Computed values

Ga₃AlIn₂P₄As₂ (space group C2, monoclinic) was studied in LDA (remark: doubtful: it includes the strain energy of another functional's geometry), where its energy of mixing from InAl2P2As and InGa2P2As in the Imm2 structure equals -1.133 meV/atom.